DFT results

At the r2SCAN level, GeOS (I2_12_12_1) shows a mass density of 3.31 g cm⁻³ and an E_hull (compound itself excluded from the hull) of 92 meV per atom.
According to anisotropic Eliashberg theory in r2SCAN, ordered CaIn0.5Ga0.5 (Fm-3m) (spin-orbit: if heavy) has an anisotropic Eliashberg Tc (r2SCAN, with any spin-orbit correction) of 2.0 K.
At the Meep, on r2SCAN with the gap of HSE06 level, ordered In0.5Al1.5S3 (R3) shows an efficiency η of a metalens zone (λ = 532 nm) of 71 %.
According to PBEsol, AlB2 (P6/mmm) has a net magnetic moment μ of 0.0 Bohr magnetons per atom.
At the Boltzmann equation in PET-MAD, on a structure that the potential relaxed and DFT didn't level, ordered Sn0.2Si0.8 (R-3m) (temperature: 300) shows a mean lattice thermal conductivity κL at room temperature (BTE, machine learning potential) of 30.09 W/(m K), a κph at room temperature along the most thermally conductive direction, from the BTE using a machine learning potential (MLP) of 39.33 W/(m K), a phonon thermal conductivity κph in the direction where it is lowest, from the Boltzmann equation with an ML potential at room temperature of 11.61 W/(m K), a max/min LTC anisotropy at room temperature (MLIP-BTE) of 3.39, a directionally averaged lattice thermal conductivity κL of the isotopically pure crystal at room temperature from the phonon BTE with an ML potential of 32.65 W/(m K) and a mean relative phonon linewidth at room temperature (BTE, machine-learning potential) of 0.36 %.
According to rev-vdW-DF2, B2OS2 (P-3m1) has a formation enthalpy of -1.1 eV per atom.
According to r2SCAN, L12 Pd3Pt (Pm-3m) has a net magnetic moment μ of 0.4 Bohr magnetons per atom.
At the fully quasi-harmonic phonons in HSE06 (with r2SCAN's k-mesh correction) level, Be2GeO4 (I-4) shows a mean linear thermal expansivity at room temperature from fully quasi-harmonic HSE06 phonons of 3.9 ×10⁻⁶ K⁻¹.
According to r2SCAN+rVV10, Nb4C3S2 (P-3m1) has a formation enthalpy of -0.9 eV per atom.
At the Meep, on r2SCAN with the gap of HSE06 level, Sr2La3Nb3O14 (C2) shows an extinction ratio of the wire grid at 193 nm of 52.0 dB and a WGP transmittance at 193 nm of 28 %.
At the HSE06 level, P4S6 (F-43m) shows a theoretical smallest direct gap of 2.79 eV.
At the r2SCAN+rVV10 level, Na2Si2S5 (Cmcm) shows a mass density of 2.13 g cm⁻³, an E_hull (compound itself excluded from the hull) of -16 meV per atom and a cohesive energy of 4.09 eV per atom. As measured, Na2Si2S5 (orthorhombic) has a density of 2.09 g/cm³ (experimental density).